Calculated properties

formula & space group & case & method & remark & result \\
\hline
ordered Mg$_{0.75}$Hg$_{0.25}$S & P-43m & lithium on the mercury site & DD-RSH-CAM & - & (+/-) level relative to the valence band maximum 1.22 eV; (+/-) level's depth below the conduction band minimum 2.59 eV \\
SnTiO$_{4}$ & I4$_{1}$md & interstitial oxygen & HSE06 & further charges may be stable & (0/2-) level relative to the valence band maximum 2.45 eV; (0/2-) level's depth below the conduction band minimum 0.98 eV \\